a free-standing (111) film of 8 cation layers cut from monoclinic (P21/c) ZrO2, with 4 × (O replaced by 2 F) on each face per 49 Å² cell by r2SCAN+rVV10 (remark: not checked against measurements) => bulk-referenced out-of-plane strain between cation planes 1 and 2 (labeled from the surface, two-face average) 2.9 %, bulk-referenced out-of-plane strain between cation planes 2 and 3 (labeled from the surface, two-face average) 0.1 %, bulk-referenced out-of-plane strain between cation planes 3 and 4 (labeled from the surface, two-face average) 0.1 %, bulk-referenced out-of-plane strain between cation planes 4 and 5 (labeled from the surface, two-face average) 0.1 %
unsupported 6-cation-layer (001) slab cleaved from ferroelectric o-HfO$_2$ (Pca21), polar axis c, with 1 × (NH2⁻ added on the positive face and H⁺ added on the negative face) per 26 Å² cell by r2SCAN+rVV10 (remark: not checked against measurements) => cation interlayer relaxation Δd_1,2 vs. bulk (counted from the P+ surface) -4.7 %, cation interlayer relaxation Δd_2,3 vs. bulk (counted from the P+ surface) -0.8 %, cation interlayer relaxation Δd_3,4 vs. bulk (counted from the P+ surface) -0.7 %, cation interlayer relaxation Δd_4,5 vs. bulk (counted from the P+ surface) 0.3 %, cation interlayer relaxation Δd_5,6 vs. bulk (counted from the P+ surface) -1.3 %
a free-standing (100) film of 6 cation layers cut from monoclinic (P21/c) Hf0.5Zr0.5O2, Hf and Zr in alternate planes, with 2 H2O taken up on each face per 27 Å² cell by r2SCAN+rVV10 (remark: not checked against measurements) => bulk-referenced out-of-plane strain between cation planes 1 and 2 (labeled from the surface, two-face average) 0.3 %, bulk-referenced out-of-plane strain between cation planes 2 and 3 (labeled from the surface, two-face average) 0.0 %, bulk-referenced out-of-plane strain between cation planes 3 and 4 (labeled from the surface, two-face average) -0.1 %